Computed values

At the PBEsol level, α-gallium(III) oxide (+2% biaxial strain in the (10-10) plane) shows a lowest zone-centre optic mode frequency (negative when imaginary) of 140.2 1/cm, an orientation-averaged phonon thermal conductivity at room temperature of 10.44 W/m-K, an in-plane (⊥ c) lattice thermal conductivity at room temperature of 9.820 W/m-K, a c-axis component of the lattice thermal conductivity tensor at room temperature of 11.67 W/m-K and a lattice thermal conductivity (κxx + κyy + κzz)/3 at room temperature with one isotope per element of 10.50 W/m-K. Measurements on unstrained Ga2O3 (β, C2/m) find a thermal conductivity of 0.2 W/(cm K) and a thermal conductivity of 21 W/(m K). At the r2SCAN level, Sr2ScO3Cl in P4/nmm (+3% uniaxial strain along [110], other dimensions held) shows a lowest zone-centre optic mode frequency (negative when imaginary) of 21.32 1/cm, a mean high-frequency relative permittivity of 3.534 and a n_avg (long-wavelength limit, mean over directions) of 1.880. At the r2SCAN level, Ag2 Ge1 Hg1 S2 Te2 in C2 shows a lowest zone-centre optic mode frequency (negative when imaginary) of 22.80 1/cm. At the MACE-MPA-0 (machine-learned potential) level, Ca1 Ge1 Pd1 in P6_3/mmc shows a lowest zone-centre optic mode frequency (negative when imaginary) of 55.16 1/cm. According to PET-OMat-S (machine-learned potential), C1 Fe1 Mg1 Ni2 in P4/mmm has a lowest zone-centre optic mode frequency (negative when imaginary) of 140.3 1/cm. According to r²SCAN+D3(BJ)-ATM, Cs2PdTe2 in Immm has a lowest zone-centre optic mode frequency (negative when imaginary) of 35.40 1/cm, a mean high-frequency relative permittivity of 6.538 and a n_avg (long-wavelength limit, mean over directions) of 2.557. According to BEEF-vdW, Ni2AuSn in Fm-3m has a lowest zone-centre optic mode frequency (negative when imaginary) of 124.8 1/cm. According to r2SCAN, Au4 Cu1 Ni1 in P4/mmm has a lowest zone-centre optic mode frequency (negative when imaginary) of 47.77 1/cm. At the r2SCAN level, D019 Fe3Sn shows a lowest zone-centre optic mode frequency (negative when imaginary) of 102.1 1/cm. At the r2SCAN level, Ag1 Al3 Ni1 Pt1 in P4mm shows a lowest zone-centre optic mode frequency (negative when imaginary) of 64.48 1/cm. At the PBEsol level, rutile hafnia (at 2.5 GPa) shows a lowest zone-centre optic mode frequency (negative when imaginary) of 92.44 1/cm. According to PBEsol, Cu1 Ni1 W2 in P4/mmm has a lowest zone-centre optic mode frequency (negative when imaginary) of 126.1 1/cm, a phonon contribution to the basal-plane electrical resistivity at room temperature of 17.42 uOhm cm, an e-ph resistivity at room temperature (I ∥ c) of 28.00 uOhm cm, an electron-phonon coupling constant λ of 0.867 and a mean free path of electrons at room temperature of 4.918 nm. At the PET-OMat-S (machine-learned potential) level, TiNbSnC in P-3m1 shows a lowest zone-centre optic mode frequency (negative when imaginary) of 72.72 1/cm. According to PET-OMAD-S (machine-learned potential), Cd1 Hg1 Se5 Zn3 in Imm2 has a lowest zone-centre optic mode frequency (negative when imaginary) of 26.29 1/cm, an orientation-averaged phonon thermal conductivity at room temperature of 2.201 W/m-K and a lattice thermal conductivity (κxx + κyy + κzz)/3 at room temperature with one isotope per element of 2.233 W/m-K. At the vdW-DF3-opt1 level, Al2 Li1 Sc3 in P4/mmm shows a lowest zone-centre optic mode frequency (negative when imaginary) of 108.1 1/cm. At the PBEsol level, ZnTe in Pmmn shows a lowest zone-centre optic mode frequency (negative when imaginary) of 31.40 1/cm, an orientation-averaged phonon thermal conductivity at room temperature of 2.775 W/m-K and a lattice thermal conductivity (κxx + κyy + κzz)/3 at room temperature with one isotope per element of 2.818 W/m-K. Measurements on ZnTe (F-43m) find a thermal conductivity of 0.18 W/(cm K) (300 K, lattice part).